{"formula": "Pt2Se5Br4", "sg": "P2/m", "xc": "r2SCAN+D4", "density [g/cm³]": 6.53, "energy above competing phases [meV/atom]": 62, "states at Fermi level [per eV per atom]": 0.18}
{"formula": "AlPBr4Cl4", "sg": "F-43m", "xc": "r2SCAN+D4", "density [g/cm³]": 2.62, "energy above competing phases [meV/atom]": 40}
{"formula": "NaAlWO5", "sg": "Cc", "xc": "r2SCAN", "density [g/cm³]": 5.22, "energy above competing phases [meV/atom]": 22, "cohesive energy [eV/atom]": 5.97}
{"formula": "Tc2Al2Ge", "sg": "P-3m1", "xc": "r2SCAN", "density [g/cm³]": 6.60, "energy above competing phases [meV/atom]": 330, "cohesive energy [eV/atom]": 4.86, "states at Fermi level [per eV per atom]": 0.70}